Computed values

[r²SCAN] C40 titanium disilicide: reflectivity at 450 nm = 42 %, reflectivity at 550 nm = 44 %, reflectivity at 633 nm = 50 %, reflectivity at 650 nm = 51 %
[r²SCAN] orthorhombic Sr3Cu2Ga2 in #57: mean net atomic charge of Sr from Bader analysis = 1.24 e, mean net atomic charge of Cu from Bader analysis = -0.73 e, mean net atomic charge of Ga from Bader analysis = -1.13 e
[r²SCAN] tetragonal TiRhPtAu in #119: B0 = 222 GPa
[r2SCAN+rVV10] tetragonal Na2SnTeS4 in #82: energy offset between the first and second valence bands = 0.43 eV
[r2SCAN+rVV10] monoclinic BiPaS4 in #10: minimum Pa–S interatomic distance = 2.61 Å, minimum Bi–S interatomic distance = 2.81 Å
[r²SCAN] orthorhombic Ta2Rh5Ge in #55: real dielectric function ε1(633 nm) = 20, dielectric loss factor ε″ at 633 nm wavelength = 22
[r²SCAN] tetragonal Y4ScIr5 in #123: unscreened plasma frequency = 5.18 eV, √⟨v_F²⟩ = 8.50 ×10⁵ m/s, λ × ρ0 = 16.4 ×10⁻¹⁶ Ω m², plasma frequency along the direction where it is lowest = 4.61 eV, max. plasma freq. = 6.17 eV, figure of merit ρλ along the optimal transport axis = 11.3 ×10⁻¹⁶ Ω m²
[r²SCAN] hexagonal Hf3NiAl3Ge2 in #189: Hf-site Vzz = 5.92 ×10²¹ V/m², Hf-site field-gradient asymmetry parameter = 0.79, Hf quadrupolar coupling constant CQ (absolute value) = 482 MHz, highest ν_NQR(Hf) = 96.5 MHz, Ni-site Vzz = -3.76 ×10²¹ V/m², Ni-site field-gradient asymmetry parameter = 0.00
[r²SCAN] tetragonal Ba2NiPd3Sb4 in #115: unscreened plasma frequency = 3.76 eV, √⟨v_F²⟩ = 4.69 ×10⁵ m/s, λ × ρ0 = 18.1 ×10⁻¹⁶ Ω m², plasma frequency along the direction where it is lowest = 1.53 eV, max. plasma freq. = 4.47 eV, figure of merit ρλ along the optimal transport axis = 13.1 ×10⁻¹⁶ Ω m²
[r2SCAN+rVV10] monoclinic ZnSnSbP in #9: electron density-of-states effective mass = 0.10 m_0, conduction band effective density of states Nc at 300 K = 8.2e+17 cm^-3, energy distance from the lowest conduction band to the next = 0.21 eV, effective mass of a hole (m*h) = 0.22 m_0, hole DOS mass mdh = 0.50 m_0, hole effective density of states (Nv) at 300 K = 8.9e+18 cm^-3
[r2SCAN+rVV10] UO(P2O7) in C2/m: mh* along b = 11 m_0, hole effective mass along the a axis = 17 m_0
[r²SCAN] tetragonal NbMo3 in #123: interband ε2 at 0.5 eV = 33, interband ε2 at 0.75 eV = 21, interband ε2 at 1 eV = 28, interband ε2 at 1.25 eV = 36, interband ε2 at 1.5 eV = 34, interband ε2 at 2 eV = 28
[r²SCAN] monoclinic Fr2SrNb2O7 in #12: minimum Nb–O interatomic distance = 1.85 Å, minimum Sr–O interatomic distance = 2.76 Å, minimum Fr–O interatomic distance = 2.94 Å
[r²SCAN] orthorhombic VS (vanadium monosulfide) in #63: me* = 1.60 m_0
[r²SCAN] Mg2Pd4CuSb in R-3m: worst-axis resistivity scaling figure of merit ρ0 × λ = 24.1 ×10⁻¹⁶ Ω m²
[r²SCAN] Ba2Pd4AuGe3 in P-4m2: σ_abs/V for a small spherical nanoparticle in water at λ = 400–700 nm = 28 μm²/μm³, σ_abs/V for a small spherical nanoparticle in water at λ = 700–1350 nm = 6.6 μm²/μm³
[r2SCAN+rVV10] K4Au2BiAs in Amm2: energy above hull (E_hull) = 8 meV per atom, cohesive energy (E_coh) = 2.65 eV atom⁻¹, mass per unit volume = 5.48 g cm⁻³, SOC-corrected formation energy = -0.524 eV atom⁻¹
[r²SCAN] antifluorite lithium telluride: average atomic basin volume of lithium from Bader analysis = 4.1 Å^3, average atomic basin volume of tellurium from Bader analysis = 60.9 Å^3
[r²SCAN] Ti3NiPt2Ga2Al in Amm2: formation enthalpy = -0.8 eV atom⁻¹
[r²SCAN] tetragonal AlZrSbO6 in #102: mean net atomic charge of Al from Bader analysis = 2.60 e, mean net atomic charge of Zr from Bader analysis = 2.73 e, mean net atomic charge of Sb from Bader analysis = 3.10 e, mean net atomic charge of O from Bader analysis = -1.41 e
[r²SCAN] rhombohedral Ca4HgSn2 in #166: formation enthalpy = -0.7 eV atom⁻¹
[r²SCAN] hexagonal V4InGaC2 in #187: PDOS(EF) of vanadium 3d orbitals per eV per atom of V = 1.07, PDOS(EF) of indium 5s orbitals per eV per atom of In = 0.004, PDOS(EF) of indium 5p orbitals per eV per atom of In = 0.17, PDOS(EF) of gallium 4s orbitals per eV per atom of Ga = 0.004, PDOS(EF) of gallium 4p orbitals per eV per atom of Ga = 0.16, PDOS(EF) of carbon 2p orbitals per eV per atom of C = 0.051
[r²SCAN] CmMo2O7F in P2/c: minimum Mo–O interatomic distance = 1.70 Å, nearest-neighbour distance d(Cm–F) = 2.24 Å
[r²SCAN] monoclinic LuCrO4Cl in #12: electron density-of-states effective mass = 3.0 m_0, conduction band effective density of states Nc at 300 K = 1.3e+20 cm^-3, energy distance from the lowest conduction band to the next = 0.08 eV, effective mass of a hole (m*h) = 1.4 m_0, hole DOS mass mdh = 9.3 m_0, hole effective density of states (Nv) at 300 K = 7.1e+20 cm^-3
[r2SCAN+SOC] RbBiGeO4 in P21/m: spin splitting ΔEVB = 0.00 meV, linear spin-splitting coefficient for holes = 0.00 eV Å, energy separation of the spin-split conduction bands = 0.00 meV, coefficient α of the linear-in-k spin splitting in the conduction band = 0.00 eV Å
[r2SCAN+rVV10 shifted to the HSE06 gap] Cu2TiF8 in C2/m: direct-transition absorption onset at α = 1 × 10⁴ cm⁻¹ = 4.98 eV, theoretical absorption edge offset above Eg = 0.06 eV, direct-transition absorption onset at α = 10 × 10⁴ cm⁻¹ = 5.80 eV, 589 nm absorption coefficient due to k-conserving transitions = 0.00 per μm, η_max of an ideal 0.5 μm thick solar cell (direct transitions only) = 0.0 %
[r²SCAN] orthorhombic HfZrPt in #62: elastic modulus c11 = 145 GPa, elastic modulus c12 = 116 GPa, elastic modulus c13 = 132 GPa, elastic modulus c22 = 196 GPa, elastic modulus c23 = 131 GPa, elastic modulus c33 = 229 GPa
[r²SCAN] cubic Cs2RbAgF6 in #225: electron density-of-states effective mass = 34 m_0, conduction band effective density of states Nc at 300 K = 4.9e+21 cm^-3, energy distance to the next-lowest conduction band with the same spin orientation = 0.00 eV, hole DOS mass mdh = 38 m_0, hole effective density of states (Nv) at 300 K = 5.9e+21 cm^-3, splitting between the top valence band and the next same-spin band = 0.00 eV
[r²SCAN] monoclinic UMoO6 (uranyl molybdate) in #14: me* (17° from a*) = 19 m_0, effective electron mass at 17° to the c direction = 28 m_0
[r²SCAN] orthorhombic Y3Cu4Zn4 in #71: σ_abs/V for a small spherical nanoparticle in water at λ = 400–700 nm = 37 μm²/μm³, σ_abs/V for a small spherical nanoparticle in water at λ = 700–1350 nm = 3.0 μm²/μm³
[r2SCAN+rVV10] C12H16Cl3N8Rh in P-1: formation enthalpy = -0.1 eV atom⁻¹
[r2SCAN+rVV10] trigonal CsKPaCl6 in #163: electron density-of-states effective mass = 17 m_0, conduction band effective density of states Nc at 300 K = 1.8e+21 cm^-3, energy distance to the next-lowest conduction band with the same spin orientation = 0.00 eV, spin splitting between the conduction band edges = 0.37 eV, hole DOS mass mdh = 21 m_0, hole effective density of states (Nv) at 300 K = 2.4e+21 cm^-3